With PBE, we obtain for IrRh2 (P-3m1) (-1.6% (0001) biaxial strain) an electronic density of states near the Fermi level (within about 0.2 eV) of 1.187 states/eV per atom, a strain energy E_s of 15.17 meV per atom and a ⟨σ_∥⟩ (tension positive) of -11.18 GPa.